Computed values

DFT-r2SCAN predicts that Cl on O's site in amorphous In-Zn oxide (In:Zn = 5:1) (at an O site originally bonded to Zn at 1.90 Å, In at 2.09 Å, In at 2.22 Å) (remark: a learned potential made the glass; not checked against measurements; one site in one model) has an O vacancy filling energy relative to ½Cl2 (q = 0 empty, q = +1 filled, EF at the CBM, negative if exothermic) of -4.02 eV and an O vacancy filling energy relative to ½Cl2 (q = +2 empty, q = +1 filled, EF at the CBM, negative if exothermic) of -0.98 eV. DD-PBE0 predicts that N occupying the oxygen site in underdense a-InGaZnO4 (ρ = 5.53 g cm⁻³) (O site with Zn–O bonds of 2.07 and 2.17 Å and In–O bonds of 2.09 and 2.15 Å before substitution) (remark: a learned potential made the glass; not checked against measurements, and a related check on crystals missed; one site in one model) has an O vacancy filling energy relative to ½N2 (q = 0 empty, q = -1 filled, EF at the CBM, negative if exothermic) of 0.30 eV and an O vacancy filling energy relative to ½N2 (q = +2 empty, q = -1 filled, EF at the CBM, negative if exothermic) of -0.91 eV. DFT-r2SCAN gives fluorine substituting for oxygen in amorphous indium gallium oxide with In:Ga = 3:1 (threefold O site in the pristine host, with Ga at 1.82 Å and In at 2.23 and 2.24 Å) (remark: a learned potential made the glass; not checked against measurements; one site in one model) an O vacancy filling energy relative to ½F2 (q = 0 empty, q = +1 filled, EF at the CBM, negative if exothermic) of -4.91 eV and an O vacancy filling energy relative to ½F2 (q = +2 empty, q = +1 filled, EF at the CBM, negative if exothermic) of -4.63 eV. HISS predicts that F on O's site in amorphous In-Ga-Zn oxide (In:Ga:Zn = 4:1:1) (at an O site originally bonded to Ga at 2.00 Å, Zn at 2.07 Å, In at 2.27 Å, In at 2.30 Å) (remark: a learned potential made the glass; not checked against measurements; one site in one model) has an O vacancy filling energy relative to ½F2 (q = +2 empty, q = +1 filled, EF at the CBM, negative if exothermic) of -4.59 eV. DFT-HSE06 gives Cl on O's site in amorphous In-Ga-Zn oxide (In:Ga:Zn = 2:3:1) (at an O site originally bonded to Ga at 1.83 Å, In at 2.01 Å, In at 2.33 Å) (remark: a learned potential made the glass; not checked against measurements; one site in one model) an O vacancy filling energy relative to ½Cl2 (q = 0 empty, q = +1 filled, EF at the CBM, negative if exothermic) of -0.24 eV and an O vacancy filling energy relative to ½Cl2 (q = +2 empty, q = +1 filled, EF at the CBM, negative if exothermic) of -2.14 eV. DD-PBE0 gives N on O's site in amorphous Ga-Zn oxide (Ga:Zn = 2:1) (at an O site originally bonded to Ga at 1.94 Å, Zn at 1.97 Å, Zn at 1.98 Å, Ga at 2.13 Å) (remark: a learned potential made the glass; not checked against measurements, and a related check on crystals missed; one site in one model) an O vacancy filling energy relative to ½N2 (q = 0 empty, q = -1 filled, EF at the CBM, negative if exothermic) of -1.89 eV and an O vacancy filling energy relative to ½N2 (q = +2 empty, q = -1 filled, EF at the CBM, negative if exothermic) of -3.71 eV. HSE06 (relaxed in HSE06) predicts that a-InGaZnO (In:Ga:Zn = 1:1:2) with one O atom replaced by N (O site, first coordination shell in the undefected structure: 2 Ga (1.79, 1.85 Å) + 1 Zn (1.94 Å)) (remark: a learned potential made the glass; not checked against measurements, and a related check on crystals missed; one site in one model) has an O vacancy filling energy relative to ½N2 (q = 0 empty, q = -1 filled, EF at the CBM, negative if exothermic) of 0.26 eV. HISS gives nitrogen substituting for oxygen in amorphous indium zinc oxide with In:Zn = 2:1 (on a fourfold-coordinated O site with In (2.11, 2.14, 2.16 Å) and Zn (2.39 Å) neighbors in the pristine host) (remark: a learned potential made the glass; not checked against measurements, and a related check on crystals missed; one site in one model) an O vacancy filling energy relative to ½N2 (q = 0 empty, q = -1 filled, EF at the CBM, negative if exothermic) of 0.83 eV and an O vacancy filling energy relative to ½N2 (q = +2 empty, q = -1 filled, EF at the CBM, negative if exothermic) of 2.41 eV. DD-PBE0 predicts that a-InGaZnO (In:Ga:Zn = 3:1:1) with one O atom replaced by N (O site, first coordination shell in the undefected structure: 3 In at 2.09, 2.12, 2.15 Å) (remark: a learned potential made the glass; not checked against measurements, and a related check on crystals missed; one site in one model) has an O vacancy filling energy relative to ½N2 (q = +2 empty, q = -1 filled, EF at the CBM, negative if exothermic) of 0.91 eV. DD-PBE0 predicts that F on O's site in amorphous In-Ga oxide (In:Ga = 1:5) (at an O site originally bonded to Ga at 1.84 Å, Ga at 1.87 Å, In at 2.09 Å) (remark: a learned potential made the glass; not checked against measurements; one site in one model; includes a lasting rearrangement of the glass) has an O vacancy filling energy relative to ½F2 (q = 0 empty, q = +1 filled, EF at the CBM, negative if exothermic) of -3.70 eV and an O vacancy filling energy relative to ½F2 (q = +2 empty, q = +1 filled, EF at the CBM, negative if exothermic) of -6.18 eV. DD-PBE0 predicts that nitrogen substituting for oxygen in amorphous gallium zinc oxide with Ga:Zn = 5:1 (O site, first coordination shell in the undefected structure: 2 Ga (1.81, 1.84 Å) + 1 Zn (2.08 Å)) (remark: a learned potential made the glass; not checked against measurements, and a related check on crystals missed; one site in one model) has an O vacancy filling energy relative to ½N2 (q = 0 empty, q = -1 filled, EF at the CBM, negative if exothermic) of -0.96 eV and an O vacancy filling energy relative to ½N2 (q = +2 empty, q = -1 filled, EF at the CBM, negative if exothermic) of -3.27 eV. HISS predicts that a-InGaZnO (In:Ga:Zn = 1:4:1) with one O atom replaced by N (first shell of the O site before the defect is introduced: Ga at 1.82 Å, Zn at 1.96 Å, In at 2.08 Å) (remark: a learned potential made the glass; not checked against measurements, and a related check on crystals missed; one site in one model) has an O vacancy filling energy relative to ½N2 (q = 0 empty, q = -1 filled, EF at the CBM, negative if exothermic) of 0.05 eV and an O vacancy filling energy relative to ½N2 (q = +2 empty, q = -1 filled, EF at the CBM, negative if exothermic) of -2.39 eV. DD-PBE0 gives N on O's site in amorphous Ga-Zn oxide (Ga:Zn = 1:1) (at an O site originally bonded to Ga at 1.91 Å, Zn at 1.98 Å, Zn at 2.00 Å, Zn at 2.02 Å) (remark: a learned potential made the glass; not checked against measurements, and a related check on crystals missed; one site in one model) an O vacancy filling energy relative to ½N2 (q = 0 empty, q = -1 filled, EF at the CBM, negative if exothermic) of -0.91 eV and an O vacancy filling energy relative to ½N2 (q = +2 empty, q = -1 filled, EF at the CBM, negative if exothermic) of -1.20 eV. HSE06 (relaxed in HSE06) gives a-InGaZnO (In:Ga:Zn = 2:1:2) with one O atom replaced by F (O site, first coordination shell in the undefected structure: 2 Ga (1.82, 1.85 Å) + 1 Zn (1.98 Å)) (remark: a learned potential made the glass; not checked against measurements; one site in one model) an O vacancy filling energy relative to ½F2 (q = 0 empty, q = +1 filled, EF at the CBM, negative if exothermic) of -4.57 eV and an O vacancy filling energy relative to ½F2 (q = +2 empty, q = +1 filled, EF at the CBM, negative if exothermic) of -4.10 eV. HISS gives F on O's site in amorphous In-Ga-Zn oxide (In:Ga:Zn = 5:1:6) (at an O site originally bonded to Zn at 1.94 Å, Zn at 1.97 Å, Zn at 2.03 Å, In at 2.10 Å) (remark: a learned potential made the glass; not checked against measurements; one site in one model) an O vacancy filling energy relative to ½F2 (q = 0 empty, q = +1 filled, EF at the CBM, negative if exothermic) of -4.97 eV and an O vacancy filling energy relative to ½F2 (q = +2 empty, q = +1 filled, EF at the CBM, negative if exothermic) of -5.06 eV. DD-PBE0 gives fluorine substituting for oxygen in amorphous indium gallium oxide with In:Ga = 1:2 (threefold O site in the pristine host, with Ga at 1.78 Å and In at 2.05 and 2.12 Å) (remark: a learned potential made the glass; not checked against measurements; one site in one model) an O vacancy filling energy relative to ½F2 (q = 0 empty, q = +1 filled, EF at the CBM, negative if exothermic) of -3.51 eV and an O vacancy filling energy relative to ½F2 (q = +2 empty, q = +1 filled, EF at the CBM, negative if exothermic) of -5.93 eV. DD-PBE0 gives Cl occupying the oxygen site in a-In2O3 (O site originally coordinated by four In atoms at 2.06, 2.13, 2.21 and 2.44 Å) (remark: a learned potential made the glass; not checked against measurements; one site in one model) an O vacancy filling energy relative to ½Cl2 (q = 0 empty, q = +1 filled, EF at the CBM, negative if exothermic) of -1.35 eV. DFT-r2SCAN gives Cl on O's site in amorphous In-Ga oxide (In:Ga = 1:1) (at an O site originally bonded to Ga at 1.84 Å, Ga at 1.86 Å, In at 2.08 Å) (remark: a learned potential made the glass; not checked against measurements; one site in one model; includes a lasting rearrangement of the glass) an O vacancy filling energy relative to ½Cl2 (q = 0 empty, q = +1 filled, EF at the CBM, negative if exothermic) of -2.02 eV and an O vacancy filling energy relative to ½Cl2 (q = +2 empty, q = +1 filled, EF at the CBM, negative if exothermic) of -0.93 eV. HISS predicts that fluorine substituting for oxygen in amorphous indium zinc oxide with In:Zn = 1:1 (O site, original bond lengths 1.97 Å (Zn) and 2.17, 2.17, 2.22 Å (In)) (remark: a learned potential made the glass; not checked against measurements; one site in one model) has an O vacancy filling energy relative to ½F2 (q = 0 empty, q = +1 filled, EF at the CBM, negative if exothermic) of -5.31 eV and an O vacancy filling energy relative to ½F2 (q = +2 empty, q = +1 filled, EF at the CBM, negative if exothermic) of -5.07 eV. HSE06 (relaxed in HSE06) predicts that fluorine substituting for oxygen in amorphous gallium zinc oxide with Ga:Zn = 1:2 (O site originally coordinated by four Zn atoms at 1.95, 1.97, 2.00 and 2.02 Å) (remark: a learned potential made the glass; not checked against measurements; one site in one model) has an O vacancy filling energy relative to ½F2 (q = 0 empty, q = +1 filled, EF at the CBM, negative if exothermic) of -4.39 eV and an O vacancy filling energy relative to ½F2 (q = +2 empty, q = +1 filled, EF at the CBM, negative if exothermic) of -4.91 eV.